{"formula": "Al4Ti3", "sg": "I4/mmm", "xc": "r2SCAN meta-GGA", "average volume per atom [A^3/atom]": 16.1}
{"formula": "AuPbScSe3", "sg": "P21/m", "xc": "PET-OMAD-S (machine-learned potential)", "remark": "doubtful: it relaxed to a cell whose proportions differ from the given one's by over 8%", "min. optical phonon freq. at Γ (imag. as negative) [cm^-1]": 22.80}
{"formula": "CdTa2O6", "sg": "C2/m", "xc": "SCAN", "calculated lowest direct band-gap energy E_dir [eV]": 4.391}
{"formula": "MnIrCoGe", "sg": "F-43m", "xc": "DFT-LDA", "average volume per atom [A^3/atom]": 12.4}
{"formula": "Al2Ga2NP3", "sg": "Cm", "xc": "SCAN+rVV10", "remark": "doubtful: it includes the strain energy of another functional's geometry", "heat of formation [eV/atom]": -0.62}
{"formula": "Fe3NiO6", "sg": "Cmmm", "xc": "MS0", "remark": "not the ground state", "net magnetization [μB/atom]": 0.73}
{"formula": "In2BiSe", "sg": "Imma", "xc": "HSE06 hybrid DFT", "electronic density of states near the Fermi level (within about 0.4 eV) [states/eV per atom]": 0.359}
{"formula": "Mo2PtS6", "sg": "C2/m", "case": "at a pressure of 6 GPa", "xc": "rVV10", "electronic density of states near the Fermi level (within about 0.2 eV) [states/eV per atom]": 0.319}